{"compound": "PdSi2P3", "space_group": "Imm2", "system": "As substituting for P (next to 2 Pd and 2 Si), 1 in 15", "method": "DFT (r2SCAN)", "substitution energy [eV]": 0.3}